Computed values

r2SCAN predicts that an In atom (bonded to 5 O; 3.58 Å from the defect) at an O vacancy holding two H (charge +2; as one H on metal and a hydroxyl; the missing O was bonded to 4 In; nearest metals In at 2.1 Å, In at 2.2 Å, In at 2.5 Å, In at 2.6 Å and Ga at 3.6 Å) in amorphous InGaO_x (In/Ga = 2/1) (remark: not checked against measurements; a learned potential made the glass; without the cell's charged background, about 0.2 eV higher per unit of positive charge; with the core hole its sign may differ) has an initial-state In 1s binding energy relative to the average for indium in the defect-free film of 0.12 eV and an initial-state In 1s core-level binding energy shift relative to the same atom in the defect-free structure of 0.09 eV. r2SCAN predicts that an In atom (bonded to 6 O; 3.47 Å from the defect) at an O vacancy with one H 6.8 Å away (charge +1; as H on metal; the missing O was bonded to 2 In, 1 Ga and 1 Zn; the metals nearest to the vacant site are Zn at 1.9 Å, In at 1.9 Å, Ga at 2.3 Å, In at 2.5 Å and In at 3.4 Å) in a-In–Ga–Zn–O with cation ratio In:Ga:Zn = 3:2:1 (remark: not checked against measurements; a learned potential made the glass; includes a lasting rearrangement of the glass; without the cell's charged background, about 0.2 eV higher per unit of positive charge; with the core hole its sign may differ) has an initial-state In 1s binding energy relative to the average for indium in the defect-free film of -0.17 eV and an initial-state In 1s core-level binding energy shift relative to the same atom in the defect-free structure of -0.13 eV.